Simulation summary

| compound | space group | theory | remark | total-energy difference E − E_P63/m [meV atom⁻¹] |
|---|---|---|---|---|
| willemite-II Si3N4 | - | DFT-LDA | doubtful: it includes the strain energy of another functional's geometry | 79.61 |
| cubic Ge3N4 | #220 | revTPSS | doubtful: it includes the strain energy of another functional's geometry | 40.80 |